DFT results

formula & symmetry & functional & remark & result \\
\hline
trigonal GaPO$_{4}$(10$\bar{1}$0) with an orthorhombic Ni$_{2}$Ge(001) overlayer & - & r2SCAN+rVV10 with HSE06 band edges & this method failed a lab check: a barrier's change between two metals on one substrate & φ$_{Bn}$ 1.11 eV; φ$_{Bp}$ 5.60 eV \\
HfS$_{2}$/ZrSeS heterobilayer & - & HSE06 with r2SCAN's spin-orbit shift & - & theoretical band gap of ZrSeS 1.38 eV; theoretical band gap of HfS$_{2}$ 2.01 eV \\
zinc-blende AlSb(110) with a CsCl-type PrCd(110) overlayer & - & r2SCAN+rVV10 & - & shortest nearest-neighbor distance across the interface 2.79 angstrom; interfacial dipole -0.745 eV \\
monoclinic Ga$_{2}$Se$_{3}$(010) with a fcc Cu(111) overlayer & - & r2SCAN+rVV10 & - & shortest nearest-neighbor distance across the interface 2.36 angstrom; interfacial dipole 0.341 eV \\
fcc Co(111) with a hexagonal Nb$_{2}$GaC(0001) overlayer & - & r2SCAN+rVV10 & - & ideal work of separation 4.89 J/m2; shortest nearest-neighbor distance across the interface 2.47 angstrom; contact potential difference -0.438 eV \\
cubic AlAs(110) with a brownmillerite Ba$_{2}$In$_{2}$O$_{5}$(100) overlayer & - & r2SCAN+rVV10 & - & ideal work of separation 2.77 J/m2; shortest nearest-neighbor distance across the interface 1.72 angstrom; interfacial dipole -0.650 eV \\
rhombohedral MoS$_{2}$(0001) on SiC(111)B [F$\bar{4}$3m] & - & r2SCAN+rVV10 with HSE06 band edges & - & valence band lineup (MoS$_{2}$ measured from SiC) 0.0764 eV; conduction band lineup (MoS$_{2}$ measured from SiC) -0.737 eV \\
δ-NbN(100) with a hexagonal LaCu$_{2}$(0001) overlayer & - & r2SCAN+rVV10 & - & ideal work of separation 2.12 J/m2; shortest nearest-neighbor distance across the interface 2.01 angstrom; contact potential difference 1.16 eV \\
Yb/CdSe(10$\bar{1}$0) stack & - & r2SCAN meta-GGA & - & interface energy -3.45 J/m2 \\
GaSe on Mo0.25W0.75Se2 & - & HSE06 with r2SCAN's spin-orbit shift & - & theoretical band gap of Mo$_{0.25}$W$_{0.75}$Se$_{2}$ 1.74 eV; theoretical band gap of GaSe 2.98 eV \\
tetragonal Ta$_{3}$B$_{2}$(110) with a γ′-Cu$_{3}$Al(100) overlayer & - & r2SCAN+rVV10 & - & ideal work of separation 3.92 J/m2; shortest nearest-neighbor distance across the interface 2.56 angstrom; contact potential difference 0.0310 eV \\
cubic Ba$_{2}$MgWO$_{6}$(100) with a fcc Cu(100) overlayer & - & r2SCAN+rVV10 with HSE06 band edges & this method failed a lab check: a barrier's change between two metals on one substrate & φ$_{Bn}$ 0.567 eV; φ$_{Bp}$ 3.72 eV \\
tetragonal Ba$_{3}$Hf$_{2}$O$_{7}$ & I4/mmm & r2SCAN meta-GGA & - & magnetic moment per atom 0.0 Bohr magnetons per atom \\
cubic CoAl$_{2}$O$_{4}$(100) on orthorhombic SrBi$_{2}$Ta$_{2}$O$_{9}$(100) & - & r2SCAN+rVV10 with HSE06 band edges & - & valence band lineup (CoAl$_{2}$O$_{4}$ measured from SrBi$_{2}$Ta$_{2}$O$_{9}$) 1.59 eV; conduction band lineup (CoAl$_{2}$O$_{4}$ measured from SrBi$_{2}$Ta$_{2}$O$_{9}$) 2.94 eV \\
c-BN(110) on cubic LaAlO$_{3}$(110), fit 3 & - & r2SCAN+rVV10 with HSE06 band edges & - & valence band lineup (BN measured from LaAlO$_{3}$) 1.34 eV; conduction band lineup (BN measured from LaAlO$_{3}$) 2.26 eV \\
cubic CoCr$_{2}$O$_{4}$(110) with a cubic ScAl$_{3}$(110) overlayer, fit 2 & - & r2SCAN+rVV10 & this method failed a lab check: work of separation & ideal work of separation 2.37 J/m2 \\
Mo0.75W0.25Te2 on MoTe2 & - & r2SCAN+rVV10 & - & areal binding energy 17.0 meV/Å²; vertical distance between the layers 3.89 angstrom; interfacial dipole 0.0263 eV \\
monoclinic Zn$_{3}$Mo$_{2}$O$_{9}$(10$\bar{2}$) with a cubic ScN(100) overlayer & - & r2SCAN+rVV10 & - & ideal work of separation 1.09 J/m2; shortest nearest-neighbor distance across the interface 2.00 angstrom; interfacial dipole -1.84 eV \\
trigonal HfSe$_{2}$(0001) on tetragonal PbTiO$_{3}$(100) & - & r2SCAN+rVV10 with HSE06 band edges & - & valence band lineup (HfSe$_{2}$ measured from PbTiO$_{3}$) 0.246 eV; conduction band lineup (HfSe$_{2}$ measured from PbTiO$_{3}$) -1.61 eV \\
GaSe on WS2 & - & r2SCAN+rVV10 with HSE06 band edges & - & conduction band lineup (GaSe measured from WS$_{2}$) 0.433 eV \\
SrSn$_{x}$Ti$_{1-x}$O$_{3}$ (x = 0.5)/SrSn$_{x}$Ti$_{1-x}$O$_{3}$ (x = 0.25) heterojunction, strained to SrSn$_{0.5}$Ti$_{0.5}$O$_{3}$ (001) & - & a dielectric-dependent hybrid + spin-orbit coupling & - & valence band lineup (SrSn$_{0.5}$Ti$_{0.5}$O$_{3}$ measured from SrSn$_{0.25}$Ti$_{0.75}$O$_{3}$) -0.319 eV; theoretical band gap of SrSn$_{0.5}$Ti$_{0.5}$O$_{3}$ 5.25 eV; theoretical band gap of SrSn$_{0.25}$Ti$_{0.75}$O$_{3}$ 3.74 eV \\
rhombohedral NaTmS$_{2}$(10$\bar{1}$4) with a fluorite CaF$_{2}$(110) overlayer, fit 2 & - & r2SCAN+rVV10 & - & ideal work of separation 1.03 J/m2; shortest nearest-neighbor distance across the interface 2.22 angstrom; interfacial dipole -1.73 eV \\
Fm-3m Pt(111) on P63/mmc Co(10-11), fit 4 & - & r2SCAN+rVV10 & - & ideal work of separation 4.96 J/m2; shortest nearest-neighbor distance across the interface 2.45 angstrom; contact potential difference 1.03 eV \\
In$_{0.1875}$Al$_{0.125}$Ga$_{0.6875}$As/In$_{0.125}$Al$_{0.5}$Ga$_{0.375}$As$_{0.8125}$Sb$_{0.1875}$ heterojunction, strained to GaAs (001) & - & HSE06 + spin-orbit coupling & - & conduction band lineup (In$_{0.125}$Al$_{0.5}$Ga$_{0.375}$As$_{0.8125}$Sb$_{0.1875}$ measured from In$_{0.1875}$Al$_{0.125}$Ga$_{0.6875}$As) 0.329 eV; valence band lineup (In$_{0.1875}$Al$_{0.125}$Ga$_{0.6875}$As measured from In$_{0.125}$Al$_{0.5}$Ga$_{0.375}$As$_{0.8125}$Sb$_{0.1875}$) -0.0659 eV; theoretical band gap of In$_{0.1875}$Al$_{0.125}$Ga$_{0.6875}$As 1.23 eV; theoretical band gap of In$_{0.125}$Al$_{0.5}$Ga$_{0.375}$As$_{0.8125}$Sb$_{0.1875}$ 1.49 eV \\